DFT results

orthorhombic SiSe2, +3% biaxial strain in the (100) plane by r2SCAN+D3(BJ) -> electron effective mass 0.72 m_e
HfGeO4 (#115) by DFT-PBEsol -> electron effective mass 0.25 m_e
Ge2BiSbTe5 (#156) by DFT (LDA) -> electron effective mass 0.11 m_e
KLaSn2O6 (#38), -2% biaxial strain in the (010) plane by DFT-PBE -> electron effective mass 0.21 m_e
tetragonal ZrOS (#129), -1.2% biaxial strain in the (110) plane by DFT (LDA) -> electron effective mass 0.41 m_e
MgGaAlO4 (#74), -2.4% uniaxial strain along [100] by DFT-PBEsol -> electron effective mass 0.33 m_e
CdZnS2 (P3m1) by DFT-PBE -> electron effective mass 0.14 m_e
K2TaNbO6 (P4/mmm), at 8 GPa by rev-vdW-DF2 (remark: doubtful) -> electron effective mass 0.39 m_e